DFT results

r²SCAN+rVV10 with HSE06 band edges gives N replacing Se in ordered GeSe₀.₂₅S₀.₇₅ (space group P1̄) (in the growth that favours it most) (remark: further charges may be stable) a formation energy at the VBM for charge state +1 of 2.39 eV, a formation energy at the VBM for charge state 0 of 2.23 eV and a formation energy at the VBM for charge state -1 of 2.42 eV.

r²SCAN with HSE06 band edges gives C replacing As in As4 Ga2 Mg1 Si1 (space group I4̄2m) (in the growth that favours it most) (remark: further charges may be stable) a formation energy at the VBM for charge state +1 of 4.07 eV, a formation energy at the VBM for charge state 0 of 3.16 eV and a formation energy at the VBM for charge state -1 of 3.25 eV.

r²SCAN with HSE06 band edges gives C on O's site in KSnO(PO4) (space group Pna21) (site 4a at 0.11 0.82 0.53, in the growth that favours it most) a formation energy at the VBM for charge state +2 of 0.33 eV, a formation energy at the VBM for charge state +1 of 2.24 eV, a formation energy at the VBM for charge state -1 of 8.40 eV and a formation energy at the VBM for charge state -2 of 13.34 eV.

r²SCAN+rVV10 with HSE06 band edges gives Pr replacing Zn in As1 Sb1 Sn1 Zn1 (space group Cc) (in the growth that favours it most) a formation energy at the VBM for charge state +1 of 2.16 eV, a formation energy at the VBM for charge state 0 of 2.67 eV and a formation energy at the VBM for charge state -1 of 3.58 eV.

r²SCAN+rVV10 with HSE06 band edges gives Al replacing Ge in Ge1 S3 Sn1 (space group P2₁/c) (in the growth that favours it most) (remark: further charges may be stable) a formation energy at the VBM for charge state 0 of 0.66 eV and a formation energy at the VBM for charge state -1 of 0.86 eV.

r²SCAN+rVV10 with HSE06 band edges predicts that Li replacing Zn in ordered ZnTe₀.₅Se₀.₅ (space group P3m1) (site 1a at 0 0 0, in the growth that favours it most) has a formation energy at the VBM for charge state 0 of 0.47 eV and a formation energy at the VBM for charge state -1 of 0.54 eV.

r²SCAN with HSE06 band edges predicts that Mn on Ca's site in SrCaSn (space group Pnma) (in the growth that favours it most) has a formation energy at the VBM for charge state -1 of 1.43 eV.

r²SCAN+rVV10 with HSE06 band edges gives F replacing S in ordered Sb₂Se₁.₅S₁.₅ (space group Pmc2₁) (site 2b at 0.5 0.45 0.27, in the growth that favours it most) a formation energy at the VBM for charge state +1 of -0.47 eV and a formation energy at the VBM for charge state -1 of 2.03 eV.

r²SCAN+rVV10 with HSE06 band edges predicts that a Si-on-Sn antisite defect in ordered CdSn₀.₅Si₀.₅As₂ (space group I4̄) (in the growth that favours it most) has a formation energy at the VBM for charge state 0 of 0.13 eV.

r²SCAN with HSE06 band edges predicts that F replacing O in Ba4 O10 Pt1 Ti2 (space group Cmce) (site 8f at 0 0.23 0.35, in the growth that favours it most) has a formation energy at the VBM for charge state +1 of -0.91 eV, a formation energy at the VBM for charge state 0 of 1.87 eV and a formation energy at the VBM for charge state -1 of 4.15 eV.

r²SCAN with HSE06 band edges predicts that La replacing Ca in B3 Ca4 K1 O9 (space group Ama2) (site 4a at 0 0 0.47, in the growth that favours it most) (remark: further charges may be stable) has a formation energy at the VBM for charge state +1 of -3.95 eV.

r²SCAN with HSE06 band edges predicts that Br replacing S in Fe1 P1 S1 (space group P2₁/c) (in the growth that favours it most) has a formation energy at the VBM for charge state +1 of 2.03 eV, a formation energy at the VBM for charge state 0 of 2.80 eV and a formation energy at the VBM for charge state -1 of 4.11 eV.

r²SCAN with HSE06 band edges predicts that Pr replacing Al in Al5 As3 S3 (space group Pmm2) (site 2g at 0 0.35 0.03, in the growth that favours it most) has a formation energy at the VBM for charge state +1 of 1.40 eV, a formation energy at the VBM for charge state 0 of 1.47 eV, a formation energy at the VBM for charge state -1 of 4.02 eV and a formation energy at the VBM for charge state -2 of 6.35 eV.

r²SCAN+rVV10 with HSE06 band edges predicts that C replacing Sb in ordered Ga₀.₂Al₀.₈Sb (space group Imm2) (site 4d at 0 0.3 0.75, in the growth that favours it most) has a formation energy at the VBM for charge state 0 of 2.05 eV and a formation energy at the VBM for charge state -1 of 2.08 eV.

r²SCAN with HSE06 band edges gives O replacing F in lithium hexafluoroarsenate (LiAsF₆) (space group R3̄) (in the growth that favours it most) a formation energy at the VBM for charge state +1 of -0.03 eV, a formation energy at the VBM for charge state 0 of 1.90 eV and a formation energy at the VBM for charge state -1 of 6.87 eV.

r²SCAN with HSE06 band edges predicts that F on O's site in Sr2B5O9(OH)·H2O (space group P1) (site 1a at 0.85 0.21 0.21, in the growth that favours it most) has a formation energy at the VBM for charge state +1 of -1.76 eV and a formation energy at the VBM for charge state -1 of 5.84 eV.

r²SCAN+rVV10 with HSE06 band edges gives Si on Ga's site in CuAu-I ordered InGaAs2 (space group P-4m2) (in the growth that favours it most) a formation energy at the VBM for charge state +1 of -0.20 eV and a formation energy at the VBM for charge state 0 of 0.50 eV.

r²SCAN with HSE06 band edges predicts that F replacing O in As2 Ba1 O8 Zn2 (space group P2₁/c) (site 4e at 0.44 0.64 0.62, in the growth that favours it most) has a formation energy at the VBM for charge state +1 of -1.76 eV, a formation energy at the VBM for charge state 0 of 1.78 eV and a formation energy at the VBM for charge state -1 of 4.71 eV.

r²SCAN+rVV10 with HSE06 band edges predicts that S on Se's site in Mg2CdSeS2 (space group Cmc21) (in the growth that favours it most) (remark: Its formation energy is below zero at every Fermi level, so either the crystal takes up this defect in bulk, or a competing phase that would limit it isn't listed) has a formation energy at the VBM for charge state 0 of -0.11 eV.

r²SCAN+rVV10 with HSE06 band edges predicts that S on Hg's site in Hg3ZnS4 (space group P-43m) (in the growth that favours it most) has a formation energy at the VBM for charge state -2 of 4.01 eV.

r²SCAN+rVV10 with HSE06 band edges predicts that the H interstitial in Ga2 Mg1 S2 Se2 (space group R3̄m) (in the growth that favours it most) has a formation energy at the VBM for charge state +1 of -0.13 eV and a formation energy at the VBM for charge state -1 of 3.66 eV.

r²SCAN+rVV10 with HSE06 band edges predicts that Pm replacing Cd in ordered Mg₀.₅Cd₀.₅Te (space group R3m) (in the growth that favours it most) (remark: further charges may be stable) has a formation energy at the VBM for charge state +1 of 0.11 eV, a formation energy at the VBM for charge state -1 of 4.41 eV and a formation energy at the VBM for charge state -2 of 7.38 eV.

r²SCAN+rVV10 with HSE06 band edges predicts that a Bi-on-In antisite defect in Bi1 In1 Te2 (space group R3m) (in the growth that favours it most) (remark: further charges may be stable; The perfect crystal gains by a distortion that a defect or a carrier set off in another calculation, so it is probably unstable at 0 K, and these numbers are for the undistorted form) has a formation energy at the VBM for charge state 0 of -0.04 eV.

r²SCAN+rVV10 with HSE06 band edges gives Er replacing Ba in Ba1 Mg2 Sb2 (space group P3̄m1) (in the growth that favours it most) a formation energy at the VBM for charge state +1 of -0.29 eV and a formation energy at the VBM for charge state 0 of 1.05 eV.